crystal; case; theory; remark; stable charge state at the VBM of amorphous In2O3 [e]; defect charge state with the Fermi level at the conduction band edge of amorphous In2O3 [e]
an O vacancy with 2 La in place of 2 Hf beside it near the interface of amorphous HfO2 on amorphous In2O3; 0.0 Å into the amorphous HfO2 from interface 1; HISS; "one site in one model; shallow levels aren't counted; the defect moves or rebonds away from this site"; 2; 0.00